{"formula": "Ir Σ5(310) STGB with B–Zr co-segregation", "xc": "VASP (PBEsol)", "boundary energy σGB [J/m^2]": -0.542, "interface separation work (W_sep) [J/m^2]": 5.37, "grain boundary expansion [Å]": 1.21}
{"formula": "boron-decorated Σ5(210) boundary of molybdenum", "xc": "VASP (PBEsol)", "boundary energy σGB [J/m^2]": -0.922, "ΔE_seg of the most weakly bound solute [eV]": -3.91, "grain boundary expansion [Å]": 0.447}